1. the gas-phase dissociation SiMe3I → SiMe2I + CH3: r²SCAN-D4//ωB97X-D3(BJ) (remark: not checked against measurements) ΔE_diss(0 K) 3.55 eV